Crystal	Space group	System	Method	Result
ferrous pseudobrookite (FeO5Ti2)	-	-	HSE06, on the structure from r²SCAN+U	optical dielectric constant ε∞ calculated with HSE06 5.06
Bi6Ca4O13	No. 38	(010) surface plane	r²SCAN+rVV10	ionization potential 4.93 eV